[rev-vdW-DF2] LaRhIn (P31m, trigonal), neutral Rh on the In site, relative to the pure elements, supercell of 27 atoms (remark: doubtful: it includes the strain energy of another functional's geometry): E_f = 0.91 eV
[HSE06] ordered AlAs₀.₇₅Sb₀.₂₅ (Amm2, orthorhombic): theoretical largest energy gap near the Fermi level = 1.580 eV, theoretical ε(lowest unoccupied) − ε(highest occupied) = 1.580 eV
[TM] Sc₂VIr₅B₂ (P4/mbm, tetragonal), Ru replacing Ir (4-fold site), 1/20 substitution (remark: doubtful): total spin moment m_s of the cell = 5.26 μB
[LDA] Ta4Mo, (001) film, about 8 Å thick ({100} on the underlying cubic axes): WF = 4.25 eV
[LDA] MgRhCoSi(110) slab (F-43m, cubic), 8.2 Å thin film: theoretical E_g = 0.00 eV
[HSE06] LaRu(11-20) slab (P6₃/mmc, hexagonal), 4.9 Å thin film: WF = 2.10 eV
[PBEsol] Hf₃Ru₄Fe (P4/mmm, tetragonal), neutral Ru on the Hf site (8-fold site), relative to the pure elements, supercell of 32 atoms: E_f = 3.15 eV
[r2SCAN] Hf4GaAlN2 (P-6m2), neutral Al vacancy, 32-atom cell, from the pure elements: E_f = 3.23 eV